the gas-phase ion-pair formation e⁻ + InMe(AsH3) → In(AsH3)⁺ + CH3⁻ + e⁻; ωB97M-V//ωB97X-D3(BJ) (remark: not checked against measurements); thermochemical threshold energy at 0 K: 7.51 eV
gas-phase dissociative electron attachment e⁻ + AsMe2(iPr) → AsMe(iPr)⁻ + CH3; CCSD(T)//ωB97X-D3(BJ) (remark: not checked against measurements); thermochemical threshold energy at 0 K: 1.92 eV
gas-phase ion-pair formation e⁻ + TMDSO → CH3SiH(O)CH3⁻ + SiHMe2⁺ + e⁻, parent molecule: 1,1,3,3-tetramethyldisiloxane; r²SCAN-D4//ωB97X-D3(BJ) (remark: not checked against measurements); thermochemical threshold energy at 0 K: 9.40 eV
gas-phase dissociative ionization e⁻ + BCl2(OiPr) → BCl2⁺ + OiPr + 2 e⁻; B2GP-PLYP-D3(BJ)//ωB97X-D3(BJ) (remark: not checked against measurements); thermochemical threshold energy at 0 K: 13.21 eV
the gas-phase dissociative electron attachment e⁻ + GeCl3(NEtMe) → GeCl3 + NEtMe⁻; ωB97M-V//ωB97X-D3(BJ) (remark: not checked against measurements); thermochemical threshold energy at 0 K: 2.47 eV
the gas-phase ion-pair formation e⁻ + LiF → Li⁺ + F⁻ + e⁻; PBE0-D3(BJ)//ωB97X-D3(BJ) (remark: not checked against measurements); thermochemical threshold energy at 0 K: 7.96 eV
gas-phase ion-pair formation e⁻ + IrMeCl → IrMe⁺ + Cl⁻ + e⁻; r²SCAN-D4//ωB97X-D3(BJ) (remark: not checked against measurements; a ground state's spin is unsure); thermochemical threshold energy at 0 K: 8.19 eV
gas-phase dissociative ionization e⁻ + Co(acac)2 → Co(acac)⁺ + acac + 2 e⁻, acac: acetylacetonato; r²SCAN-D4//ωB97X-D3(BJ) (remark: not checked against measurements); thermochemical threshold energy at 0 K: 11.13 eV
electron-induced loss of a singly charged chlorine cation from gas-phase AgCl(N$_2$) leaving neutral Ag(N$_2$) and 2 free electrons; CCSD(T)//ωB97X-D3(BJ) (remark: not checked against measurements; a ligand is only loosely held, with no true bond); thermochemical threshold energy at 0 K: 16.57 eV
dipolar dissociation (DD) channel e⁻ + MoCl$_2$(CO) → Cl⁻ + [MoCl(CO)]⁺ + e⁻ (gas phase); ωB97M-V//ωB97X-D3(BJ) (remark: not checked against measurements; a ground state's spin is unsure); thermochemical threshold energy at 0 K: 7.93 eV
gas-phase dissociative ionization e⁻ + HfCl3(SMe) → HfCl2(SMe)⁺ (rearranged) + Cl + 2 e⁻; ωB97M-V//ωB97X-D3(BJ) (remark: not checked against measurements); thermochemical threshold energy at 0 K: 12.49 eV
dipolar dissociation (DD) channel e⁻ + PbOF$_2$ → F⁻ + [PbOF]⁺ + e⁻ (gas phase); ωB97M-V//ωB97X-D3(BJ) (remark: not checked against measurements; a ground state's spin is unsure); thermochemical threshold energy at 0 K: 8.61 eV
the gas-phase ion-pair formation e⁻ + MoO(Me-amd) → MoO⁺ + Me-amd⁻ + e⁻, Me-amd: N,N'-dimethylacetamidinato; CCSD(T)//ωB97X-D3(BJ) (remark: not checked against measurements; some of this molecule's thresholds have a large triples correction; a ground state's spin is unsure); thermochemical threshold energy at 0 K: 10.36 eV
reaction BH$_2$(CF$_3$)(g) + e⁻ → BH(CF$_3$)(g) + H⁻(g); CCSD(T)//ωB97X-D3(BJ) (remark: not checked against measurements); thermochemical threshold energy at 0 K: 3.84 eV
the gas-phase dissociative ionization e⁻ + ScH(vinyl)2 → Sc(vinyl)2⁺ + H + 2 e⁻; r²SCAN-D4//ωB97X-D3(BJ) (remark: not checked against measurements); thermochemical threshold energy at 0 K: 8.56 eV
gas-phase dissociative ionization e⁻ + SiHMe → SiMe⁺ + H + 2 e⁻; PBE0-D3(BJ)//ωB97X-D3(BJ) (remark: not checked against measurements); thermochemical threshold energy at 0 K: 10.15 eV
gas-phase dissociative ionization e⁻ + Mo(O)MeCl → MoMeCl + O⁺ + 2 e⁻; r²SCAN-D4//ωB97X-D3(BJ) (remark: not checked against measurements); thermochemical threshold energy at 0 K: 20.42 eV
the gas-phase ion-pair formation e⁻ + Te(vinyl)2 → Te(vinyl)⁻ + C2H3⁺ + e⁻; ωB97M-V//ωB97X-D3(BJ) (remark: not checked against measurements); thermochemical threshold energy at 0 K: 9.13 eV
the gas-phase dissociative electron attachment e⁻ + BCl2(O2CH) → BCl2 + O2CH⁻; CCSD(T)//ωB97X-D3(BJ) (remark: not checked against measurements); thermochemical threshold energy at 0 K: 2.13 eV
reaction XeF$_4$(g) + e⁻ → XeF$_3$(g) + F⁻(g); B2GP-PLYP-D3(BJ)//ωB97X-D3(BJ) (remark: not checked against measurements); thermochemical threshold energy at 0 K: -1.03 eV
process GeCl$_3$(NC$_4$H$_8$)(g) + e⁻ → GeCl$_3$(g) + NC$_4$H$_8$⁺(g, rearranged) + 2e⁻, ligand: pyrrolidino; r²SCAN-D4//ωB97X-D3(BJ) (remark: not checked against measurements); thermochemical threshold energy at 0 K: 8.11 eV
electron-impact cracking of SiH$_2$(OH$_2$) gas to SiH$_2$⁺ + H$_2$O + 2e⁻; PBE0-D3(BJ)//ωB97X-D3(BJ) (remark: not checked against measurements); thermochemical threshold energy at 0 K: 9.58 eV
the gas-phase dissociative electron attachment e⁻ + TaCl2 → TaCl + Cl⁻; ωB97M-V//ωB97X-D3(BJ) (remark: not checked against measurements; includes a large, rough spin-orbit shift; a ground state's spin is unsure); thermochemical threshold energy at 0 K: 1.33 eV
electron-induced loss of a singly charged fluorine cation from gas-phase ClF$_2$ leaving neutral ClF and 2 free electrons; ωB97M-V//ωB97X-D3(BJ) (remark: not checked against measurements); thermochemical threshold energy at 0 K: 18.17 eV
gas-phase dipolar dissociation e⁻ + MoCl(CO)$_5$ → MoCl(CO)$_4$⁻ + CO⁺ + e⁻; B2GP-PLYP-D3(BJ)//ωB97X-D3(BJ) (remark: not checked against measurements); thermochemical threshold energy at 0 K: 11.49 eV
gas-phase dissociative attachment (e + GeF$_4$(NH$_3$) → F + GeF$_3$(NH$_3$)⁻, anion made up of weakly associated fragments); ωB97M-V//ωB97X-D3(BJ) (remark: not checked against measurements); thermochemical threshold energy at 0 K: 1.78 eV
the gas-phase ion-pair formation e⁻ + C2F3Br → CFBrCF⁺ (rearranged) + F⁻ + e⁻, parent molecule: bromotrifluoroethylene; r²SCAN-D4//ωB97X-D3(BJ) (remark: not checked against measurements; a ground state's spin is unsure); thermochemical threshold energy at 0 K: 11.53 eV
capture of a free electron by vapor-phase Rh(CO)(NH$_3$) with dissociation to Rh(NH$_3$)⁻ + CO; CCSD(T)//ωB97X-D3(BJ) (remark: not checked against measurements); thermochemical threshold energy at 0 K: 2.38 eV
the gas-phase dissociative ionization e⁻ + AlMe2(Me-amd) → AlMe2⁺ + Me-amd + 2 e⁻, Me-amd: N,N'-dimethylacetamidinato; PBE0-D3(BJ)//ωB97X-D3(BJ) (remark: not checked against measurements); thermochemical threshold energy at 0 K: 11.15 eV
gas-phase dissociative electron attachment e⁻ + GeMe(SiH3) → GeMe⁻ + SiH3; r²SCAN-D4//ωB97X-D3(BJ) (remark: not checked against measurements); thermochemical threshold energy at 0 K: 1.30 eV
dissociative ionization of gas-phase HfCl$_3$(O$_2$CH) by electron impact to give HfCl$_2$(O$_2$CH)⁺ + Cl + 2e⁻; r²SCAN-D4//ωB97X-D3(BJ) (remark: not checked against measurements); thermochemical threshold energy at 0 K: 11.87 eV
the gas-phase dissociative ionization e⁻ + AlMe(NEtMe) → AlMe⁺ + NEtMe + 2 e⁻; PBE0-D3(BJ)//ωB97X-D3(BJ) (remark: not checked against measurements); thermochemical threshold energy at 0 K: 10.02 eV